Compound  Symmetry  Case  experiment  Method  Remark  Electron affinity [eV]
SnGeSe2  Pmc21  sheet, 3 layers  -  DFT (LDA)  doubtful  4.59
wurtzite GaP  P63mc  (11-20) surface, 7.8 Å film  GaP (cubic, F-43m): electron affinity = 4 eV  HSE06@PBE  -  3.54
wurtzite CdTe  P63mc  (10-10) surface, 12.1 Å film  CdTe (F-43m): electron affinity = 4.5 eV (300 K)  HSE06@PBE  -  3.90
3R-MoS2  R3m  sheet, 3 layers  MoS2 (P63/mmc): electron affinity = 4 eV  DFT (LDA)  doubtful  4.62
KSbS$_2$  No. 15  (001) face, 8.9 Å film  -  PBE+D3(BJ)  -  3.29
SnO  -  2D sheet  -  r2SCAN+D3(BJ)  -  2.35
Pb2STe  R-3m  (11-20) surface, 4.4 Å film  -  DFT (LDA)  -  3.51
ordered Hf$_{0.5}$Zr$_{0.5}$O$_2$  No. 11  (010) face, 3.6 Å film  -  LAK  -  2.34
beta-Zn$_2$BaP$_2$  -  (101) face, 7.6 Å film  -  optB88-vdW  -  4.16
hexagonal antiperovskite Ba$_3$NSb  -  (11$\bar{2}$0) face, 11.4 Å film  -  RPBE  -  0.54
theta-Al$_2$O$_3$  -  (001) face, 16.5 Å film  Al2O3 (phase not stated): electron affinity = 1.35 eV  DFT-PBE  -  3.74
ZnHgCdS$_3$  No. 44  (010) face, 7.9 Å film  -  PBE+D3(BJ)  -  4.32